Calculated properties

[ωB97M-V/C-PCM//B3LYP-D4] aqueous cleavage of the Si-Si bond of SiH(OH)-SiH2 in the ring SiH(OH)(SiH2)3 (a cluster model of amorphous silicon) by OH⁻, 3 further explicit waters, etchant at 1 mol/L, associative path (remark: this method missed its lab check): ΔG(separated reactants → product complex) at 25 °C = -151.6 kJ/mol
[CCSD(T)//ωB97X-D3(BJ)] RuO⁻ formation by electron attachment to gas-phase RuOI with loss of a neutral iodine atom (remark: not checked against measurements; some of this molecule's thresholds have a large triples correction; a ground state's spin is unsure): thermochemical reaction threshold ΔE(0 K) = 1.06 eV
[rev-vdW-DF2] subsurface interstitial B under the Co/Si-terminated CoSi(100) surface, 1.3 B atoms/nm², most stable site up to 2.15 Å deep (remark: a host atom moved far off its site; metastable, as a structure with a displaced host atom lies lower): height of B relative to the top atomic plane of the clean surface = -0.43 angstrom, d_min(B–Co) = 1.86 angstrom, d_min(B–Si) = 2.09 angstrom, net Bader charge of B = -0.52 e
[HISS] hydrogen interstitial defect in amorphous In-Ga-Zn oxide of metal composition In:Ga:Zn = 3:1:2, 168-atom sample no. 3, Fermi level at the conduction band minimum, against ½H2 (remark: a learned potential made the glass; not checked against measurements): formation energy at the most stable site in charge state +1 = -1.02 eV, E_form at the most stable site (q = -1, hydride only for q = -1) = 0.45 eV, minimum E_form over sites (q = -1, hydroxyl next to 2 trapped electrons) = 0.50 eV
[ωB97M(2)//PBE0-D3(BJ)] gas-phase reaction SnCl(NMe2)3 → SnCl(NMe2)2 + NMe2 (remark: not checked against measurements): bond dissociation enthalpy at 298 K = 243.9 kJ/mol
[r2SCAN-D4//ωB97X-D3(BJ)] gas-phase ion-pair formation e⁻ + CoCp(CO)2 → CoCp(CO)⁻ + CO⁺ + e⁻ (remark: not checked against measurements; the double hybrid and the other functionals disagree): thermochemical reaction threshold ΔE(0 K) = 14.73 eV
[HSE06 (relaxed in HSE06)] H interstitial in an amorphous In-Zn mixed oxide (In:Zn = 1:5 by moles of metal) (remark: a learned potential made the glass; not checked against measurements; the RPA puts such levels lower in energy): sample-to-sample standard deviation of the transition level ε(+1/-1) between the lowest-energy sites of the respective charge states, with only the hydride counted at q = -1 = 0.19 eV
[r2SCAN+rVV10] clean Mo(110), reaction [C5H7O2]* + MoO2Br2 → Br* + [C5H7O2]MoO2Br* at a full inhibitor layer of acetylacetone (enol) (bound by Hacac → C5H7O2* + ½ H2; 3.3 per nm²), 1.54 nm² cell (remark: not checked against measurements): energy change of reaction from isolated reactants to adsorbed products = -0.27 eV
[r2SCAN+rVV10] a single Mg adatom on Mg(0001): nearest Mg neighbor distance in the transition-state geometry of the most favorable hop = 2.96 angstrom, Δz from the clean surface's topmost atom, at the saddle point of the hop with the lowest activation energy = 2.16 angstrom, adatom spin moment magnitude (Hirshfeld) at the lowest-barrier hopping saddle point = 0.21 μB
[r²SCAN] amorphous In-Ga-Zn oxide (In:Ga:Zn = 4:1:1), O atom (bonded to 2 In and 1 Zn; 3.87 Å from the defect) at an O vacancy (charge 0; the missing O was bonded to 2 In, 1 Ga and 1 Zn; nearest metals Ga at 1.3 Å, In at 2.0 Å, In at 2.4 Å, Zn at 2.5 Å and In at 3.5 Å) (remark: such values missed their lab check; a learned potential made the glass; the sign means little, as η is near 1): ¹⁷O C_Q = 4.60 MHz, EFG asymmetry parameter η = 0.97
[optB88-vdW//rev-vdW-DF2] Mo/N-terminated β-Mo₂N(001) with adsorbed Mo(NH₂)Cl (remark: the same calculation in rev-vdW-DF2 missed its lab check; the program warned about an electronic state): formation energy ΔE_f with respect to solid molybdenum and gaseous HCl, NH₃ and H₂ = -2.30 eV
[transition-state theory on rev-vdW-DF2//r2SCAN+rVV10] Cu₂O(100) with bridging OH at an areal density of 5.6/nm², standing in for copper's native oxide, WCl5 adsorbed, 1.43 nm² cell (remark: not checked against measurements; a lower, reacted state exists; an electron probably moves on adsorption; includes a rearrangement of the surface): Arrhenius E_a for molecular desorption at 250 °C = 1.45 eV, base-10 logarithm of the rate constant for desorption of the intact molecule in s⁻¹ at 150 °C = 0.3, base-10 logarithm of the rate constant for desorption of the intact molecule in s⁻¹ at 250 °C = 3.7, base-10 logarithm of the rate constant for desorption of the intact molecule in s⁻¹ at 350 °C = 5.9, base-10 logarithm of the rate constant for desorption of the intact molecule in s⁻¹ at 450 °C = 7.5
[r²SCAN] Σ41 (338)[1-10] symmetric tilt grain boundary in bcc Nb: shortest niobium-niobium distance = 2.47 angstrom
[r2SCAN+rVV10] α-cristobalite SiO2(101) with 4.9 single silanols per nm², C atom (in C6H15HfO3; bonded to 2 H, O and C; one of 3 alike) of the adsorbed product of the step O-H* + Hf(OEt)4 → O-Hf(OEt)3* + EtOH, coverage 0.61 per nm² (remark: the product may have lower forms): d(C–H) = 1.10 angstrom, d(C–O) = 1.41 angstrom, length of the C–C bond = 1.52 angstrom, vertical offset Δz from the highest non-H atom of the pre-adsorption surface = 2.9 angstrom
[HSE06 (partly with r2SCAN force constants) + T-matrix and Boltzmann transport] indium gallium zinc oxide (R3m), substitutional chromium impurity at the gallium site, ordered model, charge +1, 2 unpaired electrons, no free-carrier scattering, 1e20 defects/cm³, averaged over directions (remark: the same calculation in r2SCAN missed its lab check on dopants that give free carriers; the defect's scattering is probably a little low; leaves out scattering by the defect's spin or reorientation; the real, disordered material conducts heat much less well): lattice thermal conductivity (T = 300 K, boundary mean free path Λ_b = 20 nm) = 5.61 W/(m·K), lattice thermal conductivity (T = 300 K, boundary mean free path Λ_b = 100 nm) = 10.2 W/(m·K), lattice thermal conductivity (T = 300 K, boundary mean free path Λ_b = 1000 nm) = 17.4 W/(m·K)
[optB88-vdW on rev-vdW-DF2 geometries] clean W(110), ordered monolayer of the phosphonic acid C2H7O3P (R-PO(OH)2 → RPO3H* + ½ H2, R = ethyl), 3.54 molecules per nm², 1 per cell (remark: not checked against measurements): ΔE_rxn per molecule (vs uncoated surface + gas, negative if favourable) = -2.98 eV
[optB88-vdW//r2SCAN+rVV10] clean Ru(0001), reaction [C3H8N]* + Hf(NMe2)4 → NMe2* + [C3H8N]Hf(NMe2)3* (Hf(NMe2)4 = tetrakis(dimethylamido)hafnium) at a full inhibitor layer of trimethylamine (bound by NMe3 → C3H8N* + ½ H2; 3.2 per nm²), less one molecule per cell,, 1.57 nm² cell (remark: not checked against measurements; from a constrained structure, not a true saddle): E_TS − E(separated reactants) = -0.05 eV, energy barrier with respect to the adsorbed state = 1.13 eV
[RPBE//rev-vdW-DF2] CNH/Ti₅Si₃(0001) with mixed Si/Ti termination (remark: the same calculation in rev-vdW-DF2 missed its lab check; its magnetic state may differ from rev-vdW-DF2's; the program warned about an electronic state): formation energy relative to CH₄(g), NH₃(g) and H₂(g) = 1.06 eV
[ωB97M-V//ωB97X-D3(BJ)] oxidative addition reaction RhCl(PF₃) + N₂H₄ → Rh(NH₂)₂Cl(PF₃) in the gas phase (remark: this method missed its lab check on activation energies): ΔH‡ (298 K, triplet path, vs. separated reactants) = 60.9 kJ/mol
[ωB97M-V//ωB97X-D3(BJ)] gas-phase dissociative ionization e⁻ + IrCp(CO)(PF3) → IrCp(CO) + PF3⁺ + 2 e⁻ (remark: not checked against measurements; a ground state's spin is unsure): thermochemical reaction threshold ΔE(0 K) = 14.31 eV
[ωB97M-V without VV10//ωB97X-D3(BJ)] gaseous TaH2F2, name: difluorodihydridotantalum (remark: not checked against measurements): orientationally averaged static electronic polarizability = 6.43 Å³
[r2SCAN+rVV10] bulk solid phase of Ga₂O₃ (C2/m), etch reaction 1/2 Ga2O3(s) + 3 HCOOH(g) → Ga(HCOO)3(g) + 1.5 H2O(g): overall ΔE per removed atom = 0.48 eV
[rev-vdW-DF2] transition state for diffusion of H into the Si-terminated C54-TiSi2(111) surface, axes a < b < c, 1.5 H atoms/nm², between its most stable site on the surface and that up to 2.15 Å deep (remark: the clean surface is partly reconstructed): maximum host-atom displacement Δr_max = 0.61 angstrom, elastic energy of the host crystal = 0.45 eV
[r2SCAN+rVV10] PH₃ adsorbed on a bare NiSi(010) slab, Pnma convention with the shortest lattice constant along b, coverage 0.89 per nm², intact (remark: not checked against measurements; the thin slab distorts; the surface is metastable, as it has a lower form; at best metastable, as a reacted form is lower in r2SCAN+rVV10): E_ads (negative for stable adsorption) = -1.28 eV